Simulation summary

According to r2SCAN, La<sub>2</sub>Zn<sub>3</sub>Al<sub>6</sub> (P-62m) has a density of states at the Fermi level of 0.26 per eV per atom.
At the r2SCAN level, Zr<sub>3</sub>NiRhIrAl<sub>3</sub> (P-6) shows a density of states at the Fermi level of 0.45 per eV per atom.
At the r2SCAN level, CaPd<sub>3</sub>Au (Imma) shows a density of states at the Fermi level of 0.44 per eV per atom.
At the r2SCAN level, Ti<sub>4</sub>Rh<sub>3</sub>Pd<sub>2</sub> (C2/m) shows a density of states at the Fermi level of 0.59 per eV per atom.
At the r2SCAN level, Y<sub>2</sub>PdZn<sub>16</sub> (R3m) shows a density of states at the Fermi level of 0.33 per eV per atom.
At the r2SCAN level, CaIr4Si2 (P42/mnm) shows a density of states at the Fermi level of 0.53 per eV per atom.
According to r2SCAN, InAl<sub>2</sub>SnS<sub>6</sub> (C2/c) has a density of states at the Fermi level of 0.20 per eV per atom.
At the r2SCAN level, CaPd<sub>5</sub>In<sub>2</sub> (Immm) shows a density of states at the Fermi level of 0.34 per eV per atom.
According to r²SCAN+rVV10, PdCrSe<sub>4</sub> (C2/m) has a density of states at the Fermi level of 0.40 per eV per atom.
According to r2SCAN, Sr<sub>4</sub>Mg<sub>3</sub>Al<sub>5</sub> (P6<sub>3</sub>/mmc) has a density of states at the Fermi level of 0.42 per eV per atom.
According to r2SCAN, Mg<sub>17</sub>CuAl<sub>11</sub> (Cm) has a density of states at the Fermi level of 0.31 per eV per atom.
At the r2SCAN level, ScHf<sub>6</sub>N<sub>8</sub> (Fm-3m) shows a density of states at the Fermi level of 0.12 per eV per atom.
At the r2SCAN level, Sc7Ir2S2 (Imm2) shows a density of states at the Fermi level of 0.51 per eV per atom.
At the r2SCAN level, Sr<sub>3</sub>Pd<sub>2</sub>Zn (Pnma) shows a density of states at the Fermi level of 0.51 per eV per atom.
According to r2SCAN, Mo<sub>6</sub>Fe<sub>3</sub>RhN<sub>2</sub> (P2<sub>1</sub>) has a density of states at the Fermi level of 0.66 per eV per atom.
At the r2SCAN level, Y<sub>3</sub>Pd<sub>2</sub>AgIn<sub>3</sub> (P-62m) shows a density of states at the Fermi level of 0.51 per eV per atom.